Calculated properties

Within OFR2, a neutral N interstitial in Sc8PTe3S3 (R-3m) (30-atom cell, from the pure elements) (remark: doubtful: it includes the strain energy of another functional's geometry) is found to have an E$_{form}$ of -1.75 eV.
A neutral magnesium-site vacancy (site 2 of 2) in GeMg$_{2}$O$_{4}$ (R$\bar{3}$) (relative to the pure elements, supercell of 42 atoms) was studied in HSE06 (remark: doubtful: it includes the strain energy of another functional's geometry), where its E$_{form}$ equals 8.81 eV.
Within r²SCAN, the (110) surface of NbMo8 (I4/mmm) (6.7 Å film) is found to have an E$_{surf}$ of 3.15 J/m^2.
A neutral Ni-on-Y antisite in Y3IrNi2Al3 (P31m) (27-atom cell, from the pure elements) was studied in PET-OMat-S (machine-learned potential), where its E$_{form}$ equals 2.13 eV.
Within r2SCAN+SOC, indium-site ruthenium in InTe-II (1 of 16 replaced) is found to have a substitution energy of 0.87 eV.
Within PBEsol, the HfO$_{6}$V$_{2}$ (1 1 0) surface (C2/m) (film 12.9 angstroms in thickness) is found to have an E$_{surf}$ of 0.87 J/m^2.
Within PBEsol, AuCo$_{8}$ (I4/mmm) is found to have a magnetic moment per atom of 1.45 μB/atom.
Within rVV10, CuNi$_{2}$S$_{2}$Te$_{4}$ (Cm) is found to have a cell volume per atom of 21.4 Å³/atom.
Within HSE06, AgAlCd$_{2}$S$_{4}$ (Ama2) is found to have a calculated band gap E$_{g}$ of 1.96 eV.
AsLi$_{2}$S$_{4}$Tl (I$\bar{4}$2m) was studied in PBEsol, where its Voigt–Reuss–Hill shear modulus equals 14.28 GPa, its aggregate Young's modulus Y (VRH) equals 37.16 GPa, its second-order elastic constant C$_{11}$ equals 61.17 GPa, its second-order elastic constant C$_{12}$ equals 33.28 GPa, its second-order elastic constant C$_{13}$ equals 19.30 GPa and its second-order elastic constant C$_{33}$ equals 33.88 GPa.
Within HISS, the (11-20) surface of Ga2Al2BAs5 (R3m) (3.9 Å film) is found to have a calculated E$_{g}$^dir of 2.637 eV.
Within r2SCAN+rVV10, a neutral arsenic-site vacancy (site 4 of 4) in As$_{2}$OS$_{2}$ (P1) (relative to the pure elements, supercell of 30 atoms) is found to have an E$_{form}$ of 1.62 eV.